When Cl substituting for Te (site 3 of 3) in Mo2SeTe3 [P3m1] (1 in 12) is calculated with DFT (LDA) (remark: doubtful: it includes the strain energy of another functional's geometry), the substitution energy is -0.68 eV.

We ran DFT-PBE on lead replacing gallium (Pb_Ga) (site 4 of 5) in AlGa5Sb6 [P3m1, trigonal] (1-in-15 replacement) (remark: doubtful) and found that its substitution energy is 0.95 eV.

We ran DFT-PBEsol on Cl substituting for P in MoP [P3m1] (1 in 18) and found that its substitution energy is 2.89 eV.

When antimony replacing zirconium (Sb_Zr) in ordered ZrGe0.5Si0.5O4 [P-4m2, tetragonal] (1-in-4 replacement) is calculated with DFT-PBEsol, the substitution energy is 7.42 eV.

We ran DFT-PBEsol on indium replacing cadmium (In_Cd) (site 2 of 2) in Zn2CdO3 [P3m1, trigonal] (1-in-6 replacement) (remark: doubtful) and found that its substitution energy is -1.34 eV.

We ran SevenNet-0 (machine-learned potential) on boron replacing tin (B_Sn) in ordered Sn0.5Ge0.5 [F-43m, cubic] (1-in-16 replacement) and found that its substitution energy is 1.32 eV.

We ran PET-OMat-S (machine-learned potential) on phosphorus replacing selenium (P_Se) (site 3 of 4) in ordered Hf0.25Zr0.25Ti0.5Se2 [P2/m, monoclinic] (1-in-16 replacement) (remark: doubtful: it includes the strain energy of another functional's geometry) and found that its substitution energy is 1.80 eV.

When hafnium replacing calcium (Hf_Ca) in GaCaN [P4/nmm, tetragonal] (1-in-8 replacement) is calculated with PET-OMat-S (machine-learned potential), the substitution energy is -1.78 eV.

When phosphorus replacing nitrogen (P_N) in Zr2N [P42/mnm, tetragonal] (1-in-8 replacement) is calculated with DFT-PBEsol, the substitution energy is 2.07 eV.

When phosphorus replacing selenium (P_Se) in ordered W0.25Mo0.75Se0.5Te1.5 [Imm2, orthorhombic] (1-in-4 replacement) is calculated with r2SCAN+rVV10 (remark: doubtful: it includes the strain energy of another functional's geometry), the substitution energy is 1.12 eV.

We ran DFT-PBE on tin replacing aluminum (Sn_Al) (next to 2 Al, 4 Cu and 4 Ru) in Al3CuRu [I4mm, tetragonal] (1-in-15 replacement) and found that its substitution energy is 1.48 eV.

We ran DFT (r2SCAN) on cadmium replacing iridium (Cd_Ir) in IrLaGe [I41md, tetragonal] (1-in-10 replacement) and found that its substitution energy is 1.07 eV.

When magnesium replacing cobalt (Mg_Co) in Co2NiS4 [I41/amd, tetragonal] (1-in-8 replacement) is calculated with DFT (LDA) (remark: doubtful: it includes the strain energy of another functional's geometry), the substitution energy is 0.38 eV.

When As substituting for Te (site 2 of 2) in Mo2SSe2Te [P3m1] (1 in 6) is calculated with MACE-MPA-0+D3(BJ) (machine-learned potential), the substitution energy is 0.17 eV.

We ran SevenNet-0 (machine-learned potential) on lithium replacing copper (Li_Cu) in AlCu [P-6m2, hexagonal] (1-in-18 replacement) and found that its substitution energy is -0.18 eV.

When yttrium replacing hafnium (Y_Hf) in ordered Hf0.2Zr0.8O2 [I4/m, tetragonal] (1-in-4 replacement) is calculated with WC (remark: doubtful: it includes the strain energy of another functional's geometry), the substitution energy is 1.93 eV.

We ran SevenNet-l3i5 (machine-learned potential) on gallium replacing vanadium (Ga_V) in VMoS3Se [P3m1, trigonal] (1-in-4 replacement) (remark: doubtful: it includes the strain energy of another functional's geometry) and found that its substitution energy is 2.38 eV.

We ran PET-OMat-S+D3(BJ) (machine-learned potential) on vanadium replacing tungsten in ordered W0.5Mo0.5SSe [P-6m2, hexagonal] (1-in-4 replacement) and found that its substitution energy is -0.48 eV.

We ran r2SCAN+D3(BJ)-ATM on Hg substituting for Zn (site 1 of 5) in Zn5SeTe4 [R3m] (1 in 20) and found that its substitution energy is 0.92 eV.

When gallium replacing titanium (Ga_Ti) in a sheet of ordered Zr0.5Ti0.5PCl (1-in-6 replacement) is calculated with r2SCAN+D3(BJ) (remark: doubtful: it includes the strain energy of another functional's geometry), the substitution energy is 2.20 eV.

We ran PW91 on sulfur replacing nitrogen (S_N) (next to 1 Al and 4 Sc) in Al2ScN3 [P-3m1, trigonal] (1-in-18 replacement) (remark: doubtful: it includes the strain energy of another functional's geometry) and found that its substitution energy is 3.40 eV.

When gallium replacing tin (Ga_Sn) in ordered Sn0.1Ge0.1Si0.8 [R3m, rhombohedral] (1-in-4 replacement) is calculated with DFT-PBEsol (remark: doubtful: it includes the strain energy of another functional's geometry), the substitution energy is -0.42 eV.

When chlorine replacing sulfur (Cl_S) in tungstenite (WS2) [P63/mmc, hexagonal] (doped at 1 in 16, biaxially strained by +2% in the (0001) plane) is calculated with vdW-DF-C09, the substitution energy is 1.54 eV.

When phosphorus replacing selenium (P_Se) in SbSeI [Pnma, orthorhombic] (1-in-8 replacement) is calculated with optB88-vdW (remark: doubtful: it includes the strain energy of another functional's geometry), the substitution energy is 1.69 eV.